DFT results

1. HfFeZn2 (R3m): r2SCAN meta-GGA theoretical density 10.01 g cm⁻³, energy above the lowest-energy combination of other phases 106 meV/atom, cohesive energy 3.62 eV/atom, D(E_F) 0.44 per eV per atom